Computed values

Q: What does r2SCAN meta-GGA give for Fe2RhO6 in P4_2/mnm?
A: The average spin moment per Fe atom including induced moments is 3.49 Bohr magnetons.

Q: What does r²SCAN+rVV10 give for C14H14CoO7 in C2/c?
A: The theoretical band-gap energy is 1.41 eV.

Task: estimate the r2SCAN meta-GGA result for Ca8AuIn2 in C2/m.
Answer: reflectivity at 450 nm 54 %, reflectivity at 550 nm 55 %, reflectivity at 633 nm 59 % and reflectivity at 650 nm 61 %

Q: What does r2SCAN meta-GGA give for SrIrPdGaSn in P4/nmm?
A: The strontium 4d density of states at the Fermi energy per eV per strontium atom is 0.40, the iridium 5d density of states at the Fermi energy per eV per iridium atom is 0.56, the palladium 4d density of states at the Fermi energy per eV per palladium atom is 0.33, the gallium 4s density of states at the Fermi energy per eV per gallium atom is 0.058, the gallium 4p density of states at the Fermi energy per eV per gallium atom is 0.39 and the tin 5s density of states at the Fermi energy per eV per tin atom is 0.088.